Simulation summary

HgCdMg6F16 (C2/m, no. 12) by DFT (PBEsol) (remark: doubtful) -> hole mass (harmonic mean over directions) 5.944 m_e
BiSbSeTe2 (C2/m), sheet, 2 layers by PBE+D3 -> hole mass (harmonic mean over directions) 0.333 m_e